formula, symmetry, theory, remark, bulk modulus B [GPa]
hexagonal UPt2Al3 intermetallic, P6/mmm, MACE-MPA-0 (machine-learned potential), not the ground state, 139
orthorhombic TiMoGe2Si2, F222, PBEsol, -, 164